Computed values

Calculations on CdSbAs [P3m1, no. 156] with rev-vdW-DF2 yield a cell volume per atom of 26.1 Å3/atom.
With OFR2, we obtain for the zinc antimonide Zn$_{7}$Sb [P$\bar{6}$m2, no. 187] a cell volume per atom of 16.7 Å3/atom.